Relaxed structures from a DFT study of interstitial Li at the Si core of the Frank partial of vacancy type in SiC (P63mc)

They can include metastable forms and reference structures, such as a clean host or a free molecule. Learned potentials proposed many of the starting structures, and made any amorphous part.

The defect in the dipole's cell (C360LiSi360, net moment 1 μB), relaxed in r2SCAN:
721
Lattice="15.9459 -19.0004 0.0069 16.0182 19.0004 0.1043 0 0 12.3107" pbc="T T T"
Si 21.264 -10.885 0.046
C 15.932 -9.072 0.033
Si 19.465 -8.44 0.048
C 14.185 -6.488 0.048
C 21.248 -8.996 0.051
Si 24.795 -8.033 0.065
C 19.466 -6.555 0.065
Si 15.97 -5.931 0.063
Si 21.217 -5.879 0.071
C 16.013 -4.062 0.093
C 21.221 -4.021 0.087
C 10.699 -3.709 0.065
Si 17.775 -3.442 0.095
Si 22.948 -3.352 0.089
Si 12.537 -3.336 0.095
C 17.849 -1.57 0.123
C 23.049 -1.5 0.108
Si 16.113 -0.937 0.138
Si 21.295 -0.935 0.133
C 8.986 2.867 0.118
C 14.288 3.411 0.148
C 19.501 3.412 0.12
Si 10.73 3.749 0.148
Si 21.269 3.955 0.107
Si 16.029 4.056 0.133
C 10.687 5.609 0.112
Si 7.119 5.748 0.068
C 16.009 5.93 0.11
Si 12.456 6.379 0.112
Si 17.772 6.566 0.1
C 7.127 7.657 0.066
C 12.466 8.259 0.095
C 17.767 8.46 0.085
Si 10.658 8.687 0.088
Si 15.992 9.077 0.088
C 10.659 10.573 0.071
C 12.678 -1.511 0.172
Si 10.97 -0.869 0.226
C 16.109 0.928 0.161
C 21.319 0.902 0.184
Si 19.554 1.542 0.157
Si 14.377 1.551 0.187
C 11.034 0.92 0.284
Si 9.215 1.026 0.394
Si 6.355 0.229 1.229
C 7.991 -3.321 1.411
Si 4.457 -2.308 1.43
C 4.494 -0.358 1.359
C 25.324 0.395 1.44
C 16.797 -16.75 1.491
C 18.625 -14.199 1.529
C 13.246 -14.031 1.519
Si 15.043 -13.483 1.527
C 15.046 -11.566 1.549
C 9.731 -11.1 1.528
Si 13.289 -10.817 1.546
C 7.942 -8.393 1.505
Si 11.509 -8.148 1.543
C 6.16 -5.679 1.483
Si 7.964 -5.228 1.467
C 2.629 -2.903 1.463
Si 0.812 0.326 1.459
C 6.351 2.286 1.485
Si 2.675 2.88 1.483
Si 20.411 -13.517 1.553
C 20.403 -11.588 1.577
Si 18.608 -10.997 1.566
C 18.593 -9.099 1.582
C 13.263 -8.927 1.559
C 23.922 -8.743 1.603
Si 16.824 -8.457 1.578
Si 22.112 -8.31 1.597
C 16.832 -6.57 1.6
C 22.108 -6.444 1.608
C 11.511 -6.266 1.558
Si 18.596 -5.942 1.608
Si 13.329 -5.832 1.589
Si 23.856 -5.725 1.613
C 18.624 -4.071 1.63
C 13.384 -3.984 1.63
C 23.825 -3.912 1.615
Si 15.167 -3.419 1.637
Si 20.369 -3.414 1.632
Si 9.809 -3.012 1.607
Si 25.453 -2.98 1.629
C 29.129 -2.941 1.614
Si 24.138 -1.095 1.592
C 30.931 -0.303 1.595
Si 27.271 0.555 1.63
C 27.396 2.531 1.6
Si 29.217 3.036 1.607
Si 8.037 3.31 1.632
C 22.113 3.333 1.649
Si 23.907 3.75 1.576
C 8.03 5.221 1.618
C 23.947 5.614 1.59
C 18.643 5.925 1.638
Si 25.759 6.004 1.622
Si 9.777 6.101 1.644
Si 15.124 6.537 1.647
Si 20.422 6.49 1.625
C 9.797 7.986 1.628
Si 7.982 8.377 1.607
C 15.12 8.425 1.63
C 20.419 8.378 1.615
Si 23.994 8.715 1.613
Si 13.327 8.946 1.631
Si 18.657 9.069 1.62
C 13.314 10.85 1.615
C 18.641 10.971 1.609
Si 11.505 11.31 1.606
Si 22.2 11.409 1.605
Si 16.859 11.63 1.611
C 11.487 13.239 1.594
C 16.84 13.554 1.599
Si 13.223 14.083 1.605
Si 18.639 14.171 1.589
Si 14.995 16.758 1.592
C 15.259 -1.555 1.677
C 20.446 -1.555 1.665
Si 13.535 -0.915 1.708
Si 18.699 -0.94 1.667
C 13.555 0.927 1.737
C 18.687 0.923 1.684
Si 16.951 1.56 1.69
C 11.674 3.324 1.698
C 16.894 3.437 1.67
Si 13.406 3.992 1.683
Si 18.645 4.047 1.658
C 13.369 5.844 1.654
C 9.94 -1.179 1.794
Si 11.819 1.508 1.796
Si 22.185 1.475 1.798
C 8.756 -0.069 2.044
C 7.278 -0.563 2.615
Si 7.176 -2.514 2.906
Si 3.573 0.305 2.935
C 14.059 -16.689 3.038
Si 15.887 -16.095 3.037
Si 8.843 -7.854 3.044
C 8.825 -5.954 3.023
Si 5.31 -4.952 3.015
C 5.342 -3.006 2.979
C 1.73 -0.325 2.985
Si 24.44 1.242 2.961
C 3.593 2.237 3.013
Si 5.408 2.908 3.033
C 15.922 -14.171 3.062
Si 17.719 -13.555 3.072
Si 12.388 -13.296 3.062
C 17.719 -11.637 3.098
C 12.386 -11.383 3.078
Si 15.944 -10.969 3.094
Si 21.264 -10.887 3.124
Si 10.637 -10.571 3.07
C 15.931 -9.074 3.111
C 21.248 -9 3.131
C 10.597 -8.68 3.076
Si 14.173 -8.365 3.104
Si 19.467 -8.438 3.126
Si 24.797 -8.043 3.147
C 19.47 -6.551 3.144
C 14.186 -6.488 3.126
C 24.797 -6.174 3.146
Si 15.97 -5.931 3.141
Si 21.224 -5.872 3.149
Si 10.652 -5.573 3.096
Si 26.513 -5.258 3.15
C 10.698 -3.709 3.142
C 26.482 -3.322 3.146
Si 28.163 -2.327 3.144
C 23.124 -1.433 3.149
C 28.107 -0.266 3.143
Si 29.992 0.36 3.134
C 24.722 3.071 3.103
Si 26.551 3.321 3.146
C 5.387 4.872 3.084
Si 7.119 5.748 3.145
Si 23.082 6.307 3.138
C 7.127 7.656 3.144
C 23.079 8.189 3.148
C 10.663 10.569 3.148
C 21.302 10.838 3.145
Si 19.538 11.58 3.145
C 14.147 13.494 3.145
C 19.525 13.503 3.13
Si 15.93 14.186 3.138
C 15.909 16.116 3.129
Si 17.734 16.75 3.108
C 16.013 -4.062 3.171
C 21.233 -4.008 3.163
Si 17.774 -3.441 3.173
Si 12.536 -3.336 3.173
Si 22.969 -3.327 3.154
C 17.846 -1.569 3.201
C 12.676 -1.511 3.249
Si 16.112 -0.935 3.216
Si 21.32 -0.913 3.2
C 16.113 0.93 3.233
Si 19.519 1.544 3.236
C 8.985 2.867 3.196
C 14.288 3.411 3.224
C 19.492 3.415 3.197
Si 10.73 3.749 3.225
Si 21.259 3.968 3.185
Si 16.029 4.055 3.207
C 26.61 5.244 3.156
C 10.688 5.608 3.19
C 21.281 5.835 3.164
C 16.009 5.93 3.186
Si 12.457 6.378 3.19
Si 17.772 6.566 3.176
C 12.468 8.257 3.173
C 17.768 8.46 3.162
Si 10.66 8.685 3.165
Si 21.323 8.944 3.152
Si 15.992 9.076 3.165
C 15.973 10.981 3.152
Si 14.174 11.553 3.153
Si 10.969 -0.868 3.303
C 21.23 0.908 3.278
Si 14.379 1.551 3.262
C 11.033 0.92 3.361
Si 9.215 1.026 3.472
Si 6.355 0.229 4.308
C 4.494 -0.359 4.438
Si 7.964 -5.228 4.545
C 7.992 -3.321 4.489
C 2.628 -2.904 4.542
Si 4.457 -2.308 4.509
Si 0.798 0.324 4.536
C 25.298 0.442 4.531
C 16.791 -16.753 4.569
C 18.623 -14.201 4.607
C 13.24 -14.037 4.596
Si 15.036 -13.488 4.604
Si 20.41 -13.519 4.631
C 15.043 -11.57 4.627
C 9.731 -11.104 4.604
Si 18.607 -10.998 4.643
Si 13.286 -10.822 4.621
C 13.262 -8.931 4.635
C 7.942 -8.393 4.582
Si 11.509 -8.148 4.62
C 11.51 -6.266 4.635
C 6.16 -5.68 4.56
C 6.351 2.285 4.562
Si 2.671 2.877 4.561
C 20.402 -11.59 4.655
C 18.593 -9.099 4.659
C 23.922 -8.75 4.682
Si 16.824 -8.458 4.655
Si 22.114 -8.31 4.674
C 16.833 -6.57 4.677
C 22.11 -6.444 4.684
Si 18.597 -5.941 4.685
Si 13.329 -5.832 4.666
Si 23.857 -5.718 4.684
C 18.627 -4.069 4.706
C 13.383 -3.983 4.707
C 23.831 -3.901 4.683
Si 15.165 -3.418 4.714
Si 20.375 -3.41 4.706
Si 9.809 -3.012 4.685
Si 25.474 -2.965 4.688
C 29.107 -2.93 4.682
C 20.462 -1.554 4.73
Si 24.207 -1.087 4.659
Si 18.706 -0.939 4.739
C 30.905 -0.305 4.669
Si 27.195 0.528 4.657
C 27.379 2.519 4.676
Si 29.195 3.027 4.683
Si 8.037 3.31 4.71
C 22.096 3.345 4.725
C 16.888 3.438 4.748
Si 23.882 3.774 4.655
Si 18.639 4.05 4.733
C 8.03 5.221 4.696
C 23.938 5.631 4.673
C 13.37 5.843 4.732
C 18.64 5.928 4.716
Si 25.756 5.996 4.695
Si 9.778 6.1 4.722
Si 15.126 6.536 4.724
Si 20.418 6.5 4.701
C 9.798 7.985 4.706
Si 7.982 8.373 4.685
C 15.122 8.424 4.708
C 20.417 8.384 4.693
Si 23.994 8.715 4.689
Si 13.329 8.943 4.709
Si 18.656 9.072 4.698
C 13.317 10.845 4.694
C 18.64 10.972 4.687
Si 11.509 11.303 4.687
Si 22.199 11.408 4.682
Si 16.857 11.631 4.689
C 11.492 13.221 4.679
C 16.839 13.555 4.678
Si 13.214 14.092 4.681
Si 18.638 14.17 4.667
Si 14.974 16.757 4.667
C 15.255 -1.555 4.752
Si 13.533 -0.914 4.784
C 13.555 0.928 4.812
C 18.668 0.923 4.768
Si 22.193 1.48 4.821
Si 16.94 1.56 4.772
C 11.674 3.324 4.775
Si 13.406 3.991 4.76
C 9.94 -1.179 4.872
Si 11.818 1.509 4.872
C 8.757 -0.069 5.122
C 7.279 -0.563 5.693
Si 7.176 -2.514 5.984
Si 3.569 0.304 6.012
Si 24.462 1.249 6.022
C 14.048 -16.691 6.114
Si 15.879 -16.098 6.113
C 15.918 -14.173 6.139
Si 17.717 -13.557 6.149
Si 12.384 -13.298 6.138
Si 10.636 -10.571 6.145
Si 8.842 -7.855 6.122
C 8.825 -5.954 6.101
Si 5.31 -4.952 6.093
C 5.343 -3.007 6.056
C 1.721 -0.326 6.061
C 3.591 2.236 6.089
Si 5.408 2.907 6.111
C 17.718 -11.638 6.175
C 12.385 -11.384 6.156
Si 15.942 -10.97 6.17
Si 21.264 -10.887 6.201
C 15.931 -9.075 6.187
C 21.248 -9 6.207
C 10.597 -8.68 6.153
Si 14.172 -8.367 6.18
Si 19.467 -8.438 6.203
Si 24.797 -8.045 6.221
C 19.47 -6.552 6.221
C 14.185 -6.489 6.203
C 24.797 -6.177 6.218
Si 15.969 -5.931 6.217
Si 21.224 -5.873 6.224
Si 10.652 -5.573 6.174
Si 26.512 -5.26 6.224
C 16.011 -4.062 6.247
C 21.234 -4.01 6.237
C 10.699 -3.709 6.22
Si 17.772 -3.441 6.247
Si 22.971 -3.326 6.217
C 26.48 -3.33 6.222
Si 28.149 -2.321 6.22
C 23.127 -1.433 6.204
C 28.061 -0.268 6.215
Si 29.96 0.358 6.209
C 24.706 3.083 6.184
Si 26.543 3.319 6.213
C 5.387 4.871 6.162
C 26.606 5.245 6.233
Si 7.119 5.747 6.223
C 21.275 5.847 6.24
Si 23.075 6.323 6.214
C 7.127 7.655 6.222
C 23.076 8.199 6.226
C 17.768 8.461 6.24
Si 10.661 8.684 6.244
Si 21.321 8.948 6.231
Si 15.992 9.077 6.243
C 10.663 10.567 6.228
C 21.301 10.841 6.223
C 15.972 10.982 6.23
Si 14.172 11.555 6.23
Si 19.537 11.581 6.223
C 14.142 13.5 6.222
C 19.525 13.503 6.208
Si 15.926 14.189 6.215
C 15.9 16.118 6.205
Si 17.727 16.75 6.185
Si 12.537 -3.336 6.251
C 17.84 -1.57 6.269
C 12.678 -1.51 6.327
Si 16.107 -0.935 6.289
Si 21.328 -0.916 6.265
C 16.102 0.93 6.312
C 21.245 0.909 6.335
Si 19.517 1.545 6.304
Si 14.373 1.552 6.341
C 8.986 2.867 6.274
C 14.287 3.412 6.303
C 19.483 3.418 6.273
Si 10.731 3.748 6.303
Si 21.243 3.984 6.252
Si 16.027 4.057 6.286
C 10.688 5.608 6.268
C 16.009 5.931 6.265
Si 12.458 6.377 6.268
Si 17.772 6.567 6.254
C 12.468 8.256 6.251
Si 10.969 -0.868 6.381
C 11.035 0.92 6.439
Si 9.216 1.026 6.55
Si 6.355 0.229 7.384
C 4.493 -0.359 7.514
C 16.791 -16.752 7.644
C 6.16 -5.679 7.638
Si 7.965 -5.228 7.622
C 7.992 -3.321 7.566
C 2.628 -2.904 7.617
Si 4.456 -2.308 7.585
Si 0.792 0.326 7.611
C 6.351 2.285 7.64
Si 2.671 2.878 7.636
C 18.623 -14.201 7.683
C 13.237 -14.037 7.674
Si 15.036 -13.487 7.681
Si 20.41 -13.518 7.708
C 15.043 -11.569 7.705
C 20.402 -11.589 7.732
C 9.732 -11.099 7.681
Si 18.608 -10.998 7.72
Si 13.286 -10.821 7.698
C 18.593 -9.1 7.735
C 13.262 -8.93 7.713
Si 16.823 -8.458 7.731
C 7.941 -8.393 7.661
Si 11.508 -8.148 7.697
C 11.511 -6.266 7.713
Si 13.329 -5.832 7.744
C 23.83 -3.916 7.75
Si 24.181 -1.115 7.728
C 30.89 -0.302 7.746
C 25.252 0.432 7.662
Si 27.166 0.536 7.747
Si 23.873 3.807 7.718
C 23.934 5.65 7.747
Si 18.638 14.171 7.744
Si 14.968 16.761 7.744
C 23.922 -8.746 7.761
Si 22.113 -8.311 7.75
C 16.831 -6.571 7.753
C 22.108 -6.446 7.761
Si 18.595 -5.943 7.761
Si 23.857 -5.726 7.753
C 18.621 -4.073 7.781
C 13.384 -3.983 7.785
Si 15.166 -3.418 7.791
Si 20.365 -3.417 7.773
Si 9.809 -3.012 7.762
Si 25.467 -2.973 7.753
C 29.098 -2.92 7.765
C 15.259 -1.554 7.831
C 20.434 -1.561 7.781
Si 18.69 -0.939 7.805
C 18.658 0.924 7.837
Si 16.934 1.562 7.846
C 27.369 2.519 7.751
Si 29.191 3.027 7.757
Si 8.037 3.31 7.788
C 16.888 3.439 7.827
C 22.079 3.373 7.791
Si 13.406 3.992 7.84
Si 18.638 4.051 7.813
C 8.03 5.221 7.774
C 13.37 5.844 7.811
C 18.641 5.928 7.796
Si 25.756 6.003 7.769
Si 9.777 6.1 7.8
Si 15.125 6.537 7.803
Si 20.418 6.497 7.784
C 9.797 7.985 7.784
Si 7.982 8.375 7.764
C 15.122 8.424 7.786
C 20.418 8.383 7.774
Si 23.993 8.715 7.769
Si 13.328 8.944 7.786
Si 18.656 9.071 7.777
C 13.315 10.847 7.771
C 18.64 10.972 7.765
Si 11.506 11.307 7.767
Si 22.199 11.409 7.761
Si 16.858 11.631 7.766
C 11.487 13.23 7.763
C 16.839 13.554 7.753
Si 13.211 14.097 7.76
C 9.941 -1.179 7.95
Si 13.535 -0.914 7.863
C 13.556 0.928 7.894
Si 22.115 1.519 7.885
C 11.674 3.324 7.854
Si 11.819 1.509 7.952
C 8.757 -0.069 8.2
C 7.278 -0.563 8.77
Si 24.261 1.333 8.96
C 5.343 -3.006 9.133
Si 7.176 -2.513 9.061
C 1.724 -0.325 9.134
Si 3.57 0.305 9.087
C 14.059 -16.681 9.188
Si 15.889 -16.093 9.187
C 15.923 -14.168 9.215
Si 17.72 -13.554 9.225
Si 12.388 -13.291 9.216
C 12.386 -11.38 9.234
Si 15.945 -10.966 9.246
Si 10.636 -10.57 9.223
C 10.597 -8.679 9.231
Si 8.842 -7.854 9.2
C 8.826 -5.954 9.179
Si 5.31 -4.952 9.171
C 23.035 -1.509 9.219
C 3.592 2.237 9.166
Si 5.408 2.908 9.188
C 24.705 3.1 9.237
C 5.387 4.872 9.239
C 17.72 -11.637 9.252
Si 21.264 -10.885 9.28
C 15.932 -9.073 9.264
C 21.248 -8.997 9.287
Si 14.173 -8.365 9.257
Si 19.465 -8.441 9.281
Si 24.794 -8.036 9.303
C 19.465 -6.557 9.298
C 14.185 -6.488 9.28
C 24.792 -6.163 9.302
Si 15.969 -5.931 9.295
Si 21.216 -5.881 9.299
Si 10.653 -5.573 9.251
Si 26.506 -5.249 9.305
C 16.013 -4.062 9.325
C 21.215 -4.024 9.311
C 10.699 -3.709 9.298
Si 17.774 -3.441 9.326
Si 22.943 -3.358 9.267
Si 12.537 -3.336 9.328
C 26.464 -3.301 9.303
Si 28.145 -2.307 9.303
Si 21.273 -0.934 9.313
C 28.035 -0.236 9.316
Si 29.966 0.372 9.293
Si 26.547 3.334 9.275
Si 21.253 3.974 9.341
C 26.607 5.251 9.309
C 10.688 5.609 9.346
Si 7.119 5.748 9.301
C 21.279 5.838 9.328
C 16.009 5.93 9.344
Si 23.079 6.314 9.302
Si 12.457 6.378 9.346
Si 17.772 6.566 9.334
C 7.127 7.656 9.3
C 23.078 8.193 9.308
C 12.466 8.258 9.328
C 17.768 8.46 9.319
Si 10.659 8.687 9.321
Si 21.322 8.946 9.311
Si 15.992 9.077 9.321
C 10.66 10.572 9.306
C 21.302 10.839 9.302
C 15.973 10.981 9.308
Si 14.174 11.554 9.306
Si 19.538 11.581 9.301
C 14.146 13.496 9.295
C 19.526 13.503 9.285
Si 15.93 14.188 9.29
C 15.906 16.118 9.276
Si 17.732 16.75 9.259
C 17.848 -1.569 9.352
C 12.678 -1.511 9.405
Si 16.112 -0.935 9.37
C 16.111 0.93 9.396
C 21.198 0.899 9.39
Si 19.492 1.544 9.377
Si 14.378 1.551 9.422
C 8.986 2.867 9.352
C 14.288 3.412 9.382
C 19.487 3.417 9.355
Si 10.73 3.749 9.381
Si 16.029 4.056 9.366
Si 10.97 -0.869 9.459
C 11.034 0.92 9.517
Si 9.215 1.026 9.628
Si 6.355 0.229 10.461
C 7.992 -3.321 10.644
C 4.494 -0.358 10.591
C 16.795 -16.75 10.722
C 7.942 -8.393 10.739
C 6.16 -5.679 10.716
Si 7.965 -5.228 10.7
C 2.628 -2.903 10.694
Si 4.457 -2.308 10.662
Si 0.804 0.327 10.685
C 23.863 0.746 10.715
C 6.351 2.286 10.717
Si 2.674 2.88 10.714
C 18.624 -14.199 10.761
C 13.26 -14.009 10.752
Si 15.051 -13.472 10.758
Si 20.411 -13.518 10.785
C 15.051 -11.559 10.782
C 20.402 -11.588 10.81
C 9.731 -11.101 10.759
Si 18.608 -10.998 10.798
Si 13.291 -10.816 10.775
C 18.592 -9.1 10.814
C 13.263 -8.927 10.79
C 23.922 -8.743 10.838
Si 16.823 -8.458 10.81
Si 22.116 -8.303 10.829
Si 11.509 -8.147 10.775
C 16.831 -6.57 10.831
C 22.113 -6.43 10.839
C 11.511 -6.266 10.791
Si 18.594 -5.943 10.839
Si 13.329 -5.832 10.822
Si 23.861 -5.693 10.836
C 23.826 -3.853 10.835
Si 9.809 -3.012 10.84
Si 25.448 -2.896 10.806
C 29.123 -2.934 10.825
Si 23.866 -1.067 10.8
C 30.911 -0.302 10.817
C 27.428 2.613 10.824
Si 29.236 3.068 10.83
Si 23.902 3.761 10.81
C 23.94 5.618 10.835
Si 25.757 6.002 10.848
Si 7.981 8.377 10.841
Si 23.993 8.716 10.848
C 13.314 10.85 10.848
C 18.641 10.971 10.843
Si 11.506 11.31 10.843
Si 22.2 11.409 10.839
Si 16.858 11.631 10.843
C 11.488 13.237 10.836
C 16.84 13.554 10.831
Si 13.222 14.086 10.831
Si 18.639 14.171 10.821
Si 14.989 16.759 10.814
C 18.624 -4.072 10.861
C 13.385 -3.983 10.863
Si 15.167 -3.419 10.87
Si 20.37 -3.418 10.859
C 15.26 -1.555 10.909
C 20.453 -1.557 10.882
Si 13.536 -0.915 10.941
Si 18.7 -0.942 10.895
Si 27.285 0.665 10.926
C 18.681 0.922 10.933
Si 22.113 1.445 10.909
Si 16.946 1.56 10.934
Si 8.037 3.31 10.865
C 11.674 3.324 10.931
C 22.117 3.305 10.872
C 16.892 3.437 10.907
Si 13.406 3.992 10.917
Si 18.642 4.048 10.894
C 8.03 5.221 10.852
C 13.369 5.845 10.888
C 18.642 5.925 10.875
Si 9.777 6.101 10.877
Si 15.124 6.537 10.88
Si 20.42 6.494 10.864
C 9.796 7.987 10.862
C 15.12 8.425 10.864
C 20.418 8.38 10.852
Si 13.327 8.946 10.863
Si 18.657 9.07 10.855
C 9.94 -1.179 11.027
C 13.556 0.927 10.971
Si 11.819 1.508 11.03
C 8.756 -0.069 11.277
C 7.278 -0.563 11.848
Si 7.176 -2.513 12.139
Si 25.015 1.236 12.059
Si 5.31 -4.952 12.248
C 5.342 -3.006 12.211
C 1.729 -0.324 12.212
Si 3.573 0.306 12.165
C 3.593 2.238 12.244
C 14.066 -16.682 12.268
Si 15.894 -16.09 12.269
C 15.926 -14.166 12.294
Si 17.722 -13.553 12.305
Si 12.405 -13.276 12.294
C 17.721 -11.636 12.332
C 12.392 -11.371 12.312
Si 15.946 -10.965 12.327
Si 10.637 -10.57 12.302
C 10.597 -8.679 12.308
Si 14.173 -8.364 12.336
Si 8.843 -7.854 12.278
C 8.826 -5.954 12.256
Si 10.653 -5.573 12.329
Si 5.409 2.908 12.266
C 24.769 3.053 12.328
C 5.387 4.872 12.317
Si 17.735 16.751 12.338
C 24.793 -6.155 12.374
Si 26.508 -5.24 12.373
C 26.472 -3.257 12.364
Si 28.24 -2.359 12.378
Li 26.128 -1.042 12.372
C 28.165 -0.256 12.406
Si 30.018 0.362 12.374
Si 26.597 3.39 12.377
C 26.625 5.28 12.393
C 21.286 5.825 12.397
Si 23.083 6.308 12.377
C 23.079 8.189 12.384
Si 21.324 8.945 12.387
C 21.303 10.839 12.379
C 15.973 10.981 12.385
Si 14.175 11.554 12.384
Si 19.538 11.58 12.378
C 14.147 13.496 12.374
C 19.526 13.503 12.363
Si 15.932 14.187 12.368
C 15.909 16.118 12.356
